{"compound": "tetragonal GeV₄S₈", "space_group": "I4̄m2", "method": "r²SCAN", "K/G": 1.38, "longitudinal sound velocity [km s⁻¹]": 5.76, "speed of sound (transverse waves) [km s⁻¹]": 3.50, "Debye velocity [km s⁻¹]": 3.86, "θ_D [K]": 438, "minimum phonon thermal conductivity [W/(m K)]": 1.0}
{"compound": "orthorhombic AuSO₄", "space_group": "Pbca", "method": "r2SCAN+rVV10", "K/G": 2.10, "longitudinal sound velocity [km s⁻¹]": 2.70, "speed of sound (transverse waves) [km s⁻¹]": 1.46, "Debye velocity [km s⁻¹]": 1.62, "θ_D [K]": 199, "minimum phonon thermal conductivity [W/(m K)]": 0.53}
{"compound": "orthorhombic Ni₄Y₃Si₄", "space_group": "Immm", "method": "r²SCAN", "remark": "metallic, and in good metals electrons carry most of the heat", "K/G": 2.22, "longitudinal sound velocity [km s⁻¹]": 6.04, "speed of sound (transverse waves) [km s⁻¹]": 3.20, "Debye velocity [km s⁻¹]": 3.58, "θ_D [K]": 418, "minimum phonon thermal conductivity [W/(m K)]": 1.1}
{"compound": "Zn4Al", "space_group": "R-3m", "method": "r²SCAN", "remark": "metallic, and in good metals electrons carry most of the heat", "K/G": 5.06, "longitudinal sound velocity [km s⁻¹]": 4.12, "speed of sound (transverse waves) [km s⁻¹]": 1.63, "Debye velocity [km s⁻¹]": 1.85, "θ_D [K]": 224, "minimum phonon thermal conductivity [W/(m K)]": 0.68}
{"compound": "orthorhombic Co₃FeMn₄", "space_group": "Immm", "method": "r²SCAN", "remark": "metallic, and in good metals electrons carry most of the heat", "K/G": 1.61, "longitudinal sound velocity [km s⁻¹]": 5.95, "speed of sound (transverse waves) [km s⁻¹]": 3.47, "Debye velocity [km s⁻¹]": 3.85, "θ_D [K]": 499, "minimum phonon thermal conductivity [W/(m K)]": 1.4}
{"compound": "tetragonal Rh₃NiSc₄", "space_group": "P4/mmm", "method": "r²SCAN", "remark": "metallic, and in good metals electrons carry most of the heat", "K/G": 2.64, "longitudinal sound velocity [km s⁻¹]": 5.51, "speed of sound (transverse waves) [km s⁻¹]": 2.77, "Debye velocity [km s⁻¹]": 3.10, "θ_D [K]": 364, "minimum phonon thermal conductivity [W/(m K)]": 0.96}
{"compound": "orthorhombic ZnHoCsSe₃", "space_group": "Cmcm", "method": "r2SCAN+rVV10", "K/G": 1.51, "longitudinal sound velocity [km s⁻¹]": 3.16, "speed of sound (transverse waves) [km s⁻¹]": 1.88, "Debye velocity [km s⁻¹]": 2.08, "θ_D [K]": 201, "minimum phonon thermal conductivity [W/(m K)]": 0.40}
{"compound": "orthorhombic YSiO₂N", "space_group": "Cmcm", "method": "r²SCAN", "K/G": 1.85, "longitudinal sound velocity [km s⁻¹]": 7.52, "speed of sound (transverse waves) [km s⁻¹]": 4.22, "Debye velocity [km s⁻¹]": 4.69, "θ_D [K]": 595, "minimum phonon thermal conductivity [W/(m K)]": 1.6}
{"compound": "hexagonal SnZnNd", "space_group": "P6₃/mmc", "method": "r²SCAN", "remark": "metallic, and in good metals electrons carry most of the heat", "K/G": 1.42, "longitudinal sound velocity [km s⁻¹]": 4.23, "speed of sound (transverse waves) [km s⁻¹]": 2.55, "Debye velocity [km s⁻¹]": 2.82, "θ_D [K]": 288, "minimum phonon thermal conductivity [W/(m K)]": 0.61}
{"compound": "triclinic C₅H₁₅Cl₂NPW", "space_group": "P1̄", "method": "r2SCAN+rVV10", "K/G": 2.19, "longitudinal sound velocity [km s⁻¹]": 2.83, "speed of sound (transverse waves) [km s⁻¹]": 1.51, "Debye velocity [km s⁻¹]": 1.68, "θ_D [K]": 228, "minimum phonon thermal conductivity [W/(m K)]": 0.67}
{"compound": "cubic AlNiCoSc", "space_group": "F4̄3m", "method": "r²SCAN", "remark": "metallic, and in good metals electrons carry most of the heat", "K/G": 1.61, "longitudinal sound velocity [km s⁻¹]": 6.50, "speed of sound (transverse waves) [km s⁻¹]": 3.79, "Debye velocity [km s⁻¹]": 4.20, "θ_D [K]": 524, "minimum phonon thermal conductivity [W/(m K)]": 1.4}
{"compound": "Sc2Pd3Zn", "space_group": "P-3m1", "method": "r²SCAN", "remark": "metallic, and in good metals electrons carry most of the heat", "K/G": 4.84, "longitudinal sound velocity [km s⁻¹]": 4.53, "speed of sound (transverse waves) [km s⁻¹]": 1.82, "Debye velocity [km s⁻¹]": 2.06, "θ_D [K]": 242, "minimum phonon thermal conductivity [W/(m K)]": 0.70}
{"compound": "monoclinic Cs₃BAs₂", "space_group": "C2/c", "method": "r2SCAN+rVV10", "K/G": 2.31, "longitudinal sound velocity [km s⁻¹]": 2.52, "speed of sound (transverse waves) [km s⁻¹]": 1.32, "Debye velocity [km s⁻¹]": 1.48, "θ_D [K]": 130, "minimum phonon thermal conductivity [W/(m K)]": 0.25}
{"compound": "SrCdGeS4", "space_group": "Ama2", "method": "r2SCAN+rVV10", "K/G": 1.86, "longitudinal sound velocity [km s⁻¹]": 4.27, "speed of sound (transverse waves) [km s⁻¹]": 2.39, "Debye velocity [km s⁻¹]": 2.66, "θ_D [K]": 274, "minimum phonon thermal conductivity [W/(m K)]": 0.60}
{"compound": "CuMg2IrO6", "space_group": "P1", "method": "r²SCAN", "K/G": 2.23, "longitudinal sound velocity [km s⁻¹]": 6.15, "speed of sound (transverse waves) [km s⁻¹]": 3.26, "Debye velocity [km s⁻¹]": 3.65, "θ_D [K]": 499, "minimum phonon thermal conductivity [W/(m K)]": 1.5}
{"compound": "tetragonal ZnCaBa₄", "space_group": "P4/mmm", "method": "r²SCAN", "remark": "metallic, and in good metals electrons carry most of the heat", "K/G": 1.71, "longitudinal sound velocity [km s⁻¹]": 2.50, "speed of sound (transverse waves) [km s⁻¹]": 1.44, "Debye velocity [km s⁻¹]": 1.59, "θ_D [K]": 128, "minimum phonon thermal conductivity [W/(m K)]": 0.22}